First-principles data

DFT (r2SCAN) gives BaPdCuSi (R3m) a states at the Fermi level of 0.39 per eV per atom.
DFT (r2SCAN) gives Ni₂ZrSi (P6₃/mmc) a states at the Fermi level of 0.63 per eV per atom.
DFT (r2SCAN) gives Mg3MnAu4 (P4/mmm) a states at the Fermi level of 0.31 per eV per atom.
DFT (r2SCAN) predicts that YPd₄GaAl₂ (R3̄m) has a states at the Fermi level of 0.32 per eV per atom.
DFT (r2SCAN) predicts that EuCo2Ga3 (Cmcm) has a states at the Fermi level of 0.63 per eV per atom.
DFT (r2SCAN) predicts that ZrSn3 (Cmcm) has a states at the Fermi level of 0.32 per eV per atom.
DFT (r2SCAN) predicts that LaCrGa₅ (P4/mmm) has a states at the Fermi level of 0.33 per eV per atom.
DFT (r2SCAN) predicts that Sc₄ZrCo (P4/mmm) has a states at the Fermi level of 1.00 per eV per atom.
r2SCAN+rVV10 gives SnTe2 (P21/m) a states at the Fermi level of 0.20 per eV per atom.
DFT (r2SCAN) predicts that YMg₅In₆ (Immm) has a states at the Fermi level of 0.39 per eV per atom.
DFT (r2SCAN) predicts that CrPd₃ (I4/mmm) has a states at the Fermi level of 1.02 per eV per atom.
DFT (r2SCAN) predicts that Zr₂Mn (C2/m) has a states at the Fermi level of 0.92 per eV per atom.